{"compound": "Co-Ni-Al compound Co2NiAl", "space_group": "P4/mmm", "method": "PET-OMat-S (machine-learned potential)", "remark": "doubtful: the cell and its end members may not have kept one structure", "E_mix (ref. Ni3Al and Co3Al, both Pm-3m) [meV per atom]": 8.461}